{"compound": "monoclinic niobium triselenide (001) deposited on orthorhombic aluminum titanate (010)", "method": "r²SCAN+rVV10", "minimum atom–atom distance between film and substrate [Å]": 2.33, "interface dipole potential [eV]": -0.267}
{"compound": "I-42d MgGeP2(001) on P-4m2 InGaP2(001) [zincblende (100)]", "method": "r²SCAN+rVV10 with HSE06 band edges", "E_v(MgGeP₂) - E_v(InGaP₂) [eV]": -0.176, "E_c(MgGeP₂) - E_c(InGaP₂) [eV]": 0.129}